Task: estimate the r2SCAN meta-GGA result for the (110) surface of OsAl2 (I4/mmm) (8.9 Å film).
Answer: vacuum work function 4.60 eV

Q: What does DFT (PBEsol) give for a (101)-oriented surface of Sc₂As (P4/nmm) (13.9 Å film)?
A: The vacuum work function is 3.01 eV.

Q: What does SOGGA give for a (001) slab of Pt₆Cu₅Sb (about 12 Å thick (on the ordered crystal's own axes), with Ni for the outermost Cu)?
A: The vacuum work function is 5.30 eV.

Q: What does HISS give for the (311) surface of L12 CrPt3 (Pm-3m) (5.8 Å film)?
A: The vacuum work function is 4.86 eV.

Task: estimate the HSE06 hybrid DFT result for the (100) surface of Nb2Si (I4/mcm) (9.2 Å film).
Answer: vacuum work function 3.44 eV

Q: What does HSE06 hybrid DFT give for a (100) slab of CaNi₂Ga₂ (about 8 Å thick)?
A: The vacuum work function is 3.85 eV.

Q: What does HSE06 hybrid DFT give for a (110) slab of Fe₅CoNi₄ (about 8 Å thick ({310} on the underlying tetragonal axes), with Pd for the outermost Fe) (remark: doubtful: the cells may be in different spin or electronic states, so their differences needn't come from the stated change)?
A: The vacuum work function is 4.20 eV.

Q: What does DFT (PBEsol) give for a (110)-oriented surface of Ir₂CuZn (P4mm) (3.8 Å film)?
A: The vacuum work function is 5.04 eV.

Task: estimate the DFT (PBEsol) result for a (112̄0)-oriented surface of WC-type ZrSe (21.2 Å film).
Answer: vacuum work function 3.45 eV

Q: What does DFT (PBEsol) give for a (100)-oriented surface of Y₂Au₂Pb (P4₂/mnm) (7.9 Å film)?
A: The vacuum work function is 3.59 eV.

Q: What does HSE06 hybrid DFT give for a (101)-oriented surface of Ta₄Mn (I4/m) (8.6 Å film)?
A: The vacuum work function is 3.47 eV.

Task: estimate the r²SCAN+SOC result for a (100)-oriented surface of Pd₂AuGa₂ (P4/mbm) (10.7 Å film).
Answer: vacuum work function 4.86 eV